VMo2S6, 2D slab
functional: GGA-PBE
density of states within about 0.2 eV of the Fermi energy: 0.323 states/eV per atom
degree of spin polarisation around EF: 47.03 %
maximum atom-resolved spin moment: 0.361 Bohr magnetons

Ta3Se4S2, sheet
functional: PW91
density of states within about 0.2 eV of the Fermi energy: 0.498 states/eV per atom